Within optB88-vdW//PBE0-D3(BJ), the gas-phase reaction RhCl(PF3)2 → Rh(PF3)2 + Cl (remark: not checked against measurements) is found to have a reaction enthalpy at 298 K of 360.3 kJ/mol.